crystal, symmetry, theory, calculated SOC-corrected band gap [eV]
La6PaO12 (lanthanum protactinium oxide), No. 148, DFT-r2SCAN, 0.00